| Compound | Space group | Functional | Density [g/cm³] | Cohesive energy per atom [eV atom⁻¹] | N(E_F) [per eV per atom] |
|---|---|---|---|---|---|
| BiAgK | P6_3/mmc | DFT (r2SCAN) | 5.69 | 2.17 | 0.55 |